DFT results

At the Stillinger-Weber (force field) level, Zn₂SeTe in Pm shows an energy per atom referenced to the Pm-ordered phase with 56% unlike pairs of 0.678 meV/atom.